Computed values

The (100) facet of high-temperature clinopyroxene LiCrSi2O6 was studied in r2SCAN+U, where its specific surface energy equals 1.36 J m⁻².
Within r2SCAN, the (10-13) facet of hexagonal ErMn6Sn6 (#191) (remark: perhaps lowered by a distortion) is found to have a specific surface energy of 1.03 J m⁻².
The (01-12) facet of rhombohedral Sr3InIrO6 (#167) was studied in r2SCAN, where its specific surface energy equals 1.28 J m⁻².
Within r2SCAN+rVV10, the (100) facet of orthorhombic ZrSnO4 (#65) is found to have a specific surface energy of 1.36 J m⁻².
Within r2SCAN, the (001) facet of orthorhombic RbY(TeO3)2 (#62) is found to have a specific surface energy of 0.37 J m⁻².
The (10-11) facet of rhombohedral SnSb3 (#166) was studied in r2SCAN+rVV10, where its specific surface energy equals 0.47 J m⁻².
Within r2SCAN, the (011) surface of Cd2P2O7 (P-1) is found to have a specific surface energy of 0.44 J m⁻².
Within r2SCAN+rVV10, the (001) surface of ZrTiS6 (Pm) is found to have a specific surface energy of 0.18 J m⁻².
The (10-12) facet of NiAs-type barium oxide was studied in r2SCAN, where its specific surface energy equals 0.65 J m⁻².
The (110) facet of monoclinic Fe8Co2Si (#12) was studied in r2SCAN, where its specific surface energy equals 2.61 J m⁻².
Within r2SCAN, the (211) facet of cubic Y12Ni6Pb (#204) is found to have a specific surface energy of 1.16 J m⁻².
The (311) surface of C15 CaPt2 (Fd-3m) was studied in r2SCAN, where its specific surface energy equals 1.42 J m⁻².
Within r2SCAN, the (210) facet of orthorhombic Ca2GaSbN4 (#31) is found to have a specific surface energy of 1.07 J m⁻².
Within r2SCAN, the (100) surface of PtAu (P4/mmm) is found to have a specific surface energy of 1.26 J m⁻².
Within r2SCAN+rVV10, the (20-1) surface of Pd3AgBi (Cm) is found to have a specific surface energy of 1.29 J m⁻².
The (110) facet of cubic LiSiB (#216) was studied in r2SCAN+rVV10, where its specific surface energy equals 1.92 J m⁻².